[r²SCAN] Pb4SeSTe2 (I-4) (remark: doubtful): hole mass (harmonic mean over directions) = 0.555 m_e
[r²SCAN] anti-K2NiF4-type Ca4Bi2O, under +3.6% shear between [001] and [100]: hole mass (harmonic mean over directions) = 0.237 m_e, energy relative to the unstrained cell = 3.054 meV/atom, shear stress = 1.015 GPa
[PBEsol] In2Ga2Al3P7 (R3m): hole mass (harmonic mean over directions) = 0.293 m_e, median energy of the optical transitions = 4.341 eV
[r2SCAN+D3(BJ)] C10H10Br4N2Pt (C2/m), under +1.5% shear between [001] and [010] (remark: doubtful): hole mass (harmonic mean over directions) = 3.158 m_e
[r²SCAN] MgBeSnPbAs4 (P1) (remark: doubtful: the gap is so narrow that the bands may be inverted): hole mass (harmonic mean over directions) = 0.108 m_e
[r2SCAN+D3(BJ)] ZrGeO4 (P4/nbm) (remark: doubtful): hole mass (harmonic mean over directions) = 2.143 m_e
[rSCAN] Cs3MnO4 (I-42m) (remark: doubtful): hole mass (harmonic mean over directions) = 3.665 m_e
[PBEsol] BiGaCl6 (R-3) (remark: doubtful): hole mass (harmonic mean over directions) = 1.342 m_e
[r²SCAN] Cd3Mg3S2Se4 (P3m1), uniaxial [11-20] strain of -3%: hole mass (harmonic mean over directions) = 0.514 m_e, energy relative to the unstrained cell = 3.832 meV/atom, uniaxial stress, positive in tension = -1.508 GPa
[r²SCAN] BiMoN3 (Ama2): hole mass (harmonic mean over directions) = 0.453 m_e, median energy of the optical transitions = 3.828 eV
[r²SCAN] Mg2Hg3SeSTe3 (C222_1): hole mass (harmonic mean over directions) = 0.428 m_e
[r²SCAN] Sn2BO3Br (P321): hole mass (harmonic mean over directions) = 1.010 m_e, shear modulus (Hill average) = 16.89 GPa, Young's modulus (Hill average) = 44.11 GPa, elastic constant C11 = 83.03 GPa, elastic constant C12 = 50.94 GPa
[rev-vdW-DF2] silane (C2/c), at a pressure of 2 GPa: hole mass (harmonic mean over directions) = 1.031 m_e
[PBEsol] KYHfTiO6 (F-43m), keeping the KLaHfTiO6 lattice (remark: doubtful): hole mass (harmonic mean over directions) = 1.216 m_e
[r²SCAN] CaPb2Hf3O9 (Cmmm), at a pressure of 3 GPa (remark: doubtful): hole mass (harmonic mean over directions) = 1.648 m_e
[LDA] La2SiBr2 (R-3m) (remark: doubtful): hole mass (harmonic mean over directions) = 0.879 m_e
[PBEsol] alpha-vanadium pentoxide: hole mass (harmonic mean over directions) = 2.902 m_e
[rVV10] C30H12O4 (P-1), at a pressure of 6 GPa: hole mass (harmonic mean over directions) = 1.034 m_e
[r2SCAN+rVV10] tin monoxide (Pmn2_1), biaxially strained by -1% in the (100) plane: hole mass (harmonic mean over directions) = 0.750 m_e, energy relative to the unstrained cell = 0.949 meV/atom, mean in-plane stress, positive in tension = -0.413 GPa
[SCAN] In2Ga2S5Se (C2): hole mass (harmonic mean over directions) = 0.715 m_e
[r²SCAN] Al2B4NAs5 (Cm) (remark: doubtful: the gap is so narrow that the bands may be inverted): hole mass (harmonic mean over directions) = 0.307 m_e
[r2SCAN+D3(BJ)] C4H12Br4FeAs (F-43m), under +1.5% shear between [001] and [110]: hole mass (harmonic mean over directions) = 1.215 m_e, largest spin moment on one atom = 3.859 μB, energy relative to the unstrained cell = 0.051 meV/atom, shear stress = 0.070 GPa
[r²SCAN] Mg2Zn5S5Se2 (Cm): hole mass (harmonic mean over directions) = 0.494 m_e, median energy of the optical transitions = 6.680 eV
[PBEsol] monoclinic aluminum niobate, uniaxial ε_[010] = +1.5%, ε_⊥ = 0 (remark: doubtful): hole mass (harmonic mean over directions) = 2.962 m_e